With SG4, we obtain for neutral Zr on the In site (ZrIn) in C2InSiZr4 (P-6m2) (32 atoms per supercell) a mean density of states in a window of roughly ±0.4 eV centred on EF of 0.445 states/eV per atom. With HSE06@PBE, we obtain for the (010) face of Al2AsGaP2 (Imm2) (film thickness 7.8 Å) a calculated direct band gap of 2.454 eV.